[HSE12] (112̄0) rhombohedral MgCdTe₂ surface (R3m, rhombohedral), d_slab = 11.4 Å (remark: doubtful: it includes the strain energy of another functional's geometry): surface energy = 0.30 J/m2
[r2SCAN] (110) cubic CsLiSeO₄ surface (F4̄3m, cubic), d_slab = 8.6 Å: surface energy = 0.34 J/m2
[HSE06] (001) monoclinic K₂IrBr₆ surface (C2/m, monoclinic), d_slab = 11.9 Å (remark: doubtful: it includes the strain energy of another functional's geometry): surface energy = 0.05 J/m2
[HSE06] (100) orthorhombic Ca₂SnO₄ surface (Pbam, orthorhombic), d_slab = 14.3 Å: surface energy = 1.67 J/m2
[HSE12s] (112̄0) trigonal Co₂Ag₃Cu surface (P3m1, trigonal), d_slab = 4.0 Å (remark: doubtful: it includes the strain energy of another functional's geometry): surface energy = 0.90 J/m2
[optPBE-vdW] (110) cubic Fr₂NaFeCl₆ surface (Fm3̄m, cubic), d_slab = 7.3 Å (remark: doubtful: it includes the strain energy of another functional's geometry): surface energy = 0.32 J/m2
[r2SCAN] (112̄0) trigonal YbAl₂Si₂ surface (P3̄m1, trigonal), d_slab = 4.1 Å: surface energy = 1.08 J/m2
[SevenNet-l3i5 (machine-learned potential)] Ir2Si (Pnma), (001) surface, 11.5 Å film: surface energy = 2.02 J/m2
[PBEsol] Ca3Mg2Al (P4/mmm), (110) surface, 5.4 Å film: surface energy = 0.68 J/m2
[MS-B86bl] CaPt2Ga2 (I4/mmm), (100) surface, 6.1 Å film (remark: doubtful: it includes the strain energy of another functional's geometry): surface energy = 1.03 J/m2
[r2SCAN] (001) monoclinic Sc₂NO surface (C2/c, monoclinic), d_slab = 11.1 Å: surface energy = 1.42 J/m2
[PBEsol] (110) tetragonal CaSc₄Pd₅ surface (P4/mmm, tetragonal), d_slab = 9.4 Å: surface energy = 1.21 J/m2
[PET-OMAD-S (machine-learned potential)] (112̄0) rhombohedral BaPd₂Ge surface (R3̄m, rhombohedral), d_slab = 13.1 Å: surface energy = 0.86 J/m2
[r2SCAN] (112̄0) hexagonal Sr₂PdGa₃ surface (P6̄m2, hexagonal), d_slab = 6.5 Å: surface energy = 0.94 J/m2
[HSE12s] (100) orthorhombic Ni₃CuAl₂ surface (Cmmm, orthorhombic), d_slab = 3.5 Å (remark: doubtful: it includes the strain energy of another functional's geometry): surface energy = 2.03 J/m2
[PET-OMat-S (machine-learned potential)] (010) orthorhombic MnFe₂Ni₃ surface (Amm2, orthorhombic), d_slab = 5.2 Å: surface energy = 2.30 J/m2
[MS-PBEl] (010) monoclinic Ca₂Pd₂Bi surface (C2/c, monoclinic), d_slab = 11.3 Å (remark: doubtful: it includes the strain energy of another functional's geometry): surface energy = 0.73 J/m2
[HISS] (100) tetragonal CsLiCl₂ surface (P4/nmm, tetragonal), d_slab = 12.1 Å (remark: doubtful: it includes the strain energy of another functional's geometry): surface energy = 0.20 J/m2
[MACE-MPA-0 (machine-learned potential)] (100) tetragonal In₃Sn surface (I4/mmm, tetragonal), d_slab = 4.7 Å: surface energy = 0.36 J/m2
[HSE06] (110) orthorhombic CdZnTe₂ surface (Pmc2₁, orthorhombic), d_slab = 7.7 Å: surface energy = 0.21 J/m2
[PET-OMat-S (machine-learned potential)] (100) tetragonal BaMgIn₃ surface (I4̄m2, tetragonal), d_slab = 4.8 Å: surface energy = 0.56 J/m2
[PET-OMat-S (machine-learned potential)] (010) orthorhombic ZrMnP surface (Pnma, orthorhombic), d_slab = 5.4 Å: surface energy = 2.10 J/m2
[vdW-DF2] (010) monoclinic Ba₂Al surface (C2/m, monoclinic), d_slab = 6.8 Å (remark: doubtful: it includes the strain energy of another functional's geometry): surface energy = 0.32 J/m2
[HSE06] (100) orthorhombic Ga₅Ge surface (Cmmm, orthorhombic), d_slab = 11.7 Å (remark: doubtful: it includes the strain energy of another functional's geometry): surface energy = 0.41 J/m2